DFT results

| crystal | system | theory | remark | quadrupole coupling C_Q of ¹⁷O [MHz] |
|---|---|---|---|---|
| amorphous InGaZnO4 of low density (5.53 g/cm³) | O atom (bonded to 1 In, 1 Ga and 2 Zn; to 1 In and 3 Zn without the defect; 3.07 Å from the defect) at interstitial H (charge -1; as H on metal; nearest metals Zn at 1.6 Å, Zn at 1.7 Å, In at 3.2 Å, In at 3.4 Å and Zn at 3.4 Å) | LAK on r²SCAN geometries | such values missed their lab check; a learned potential made the glass; usually not the lowest form at this charge | -2.80 |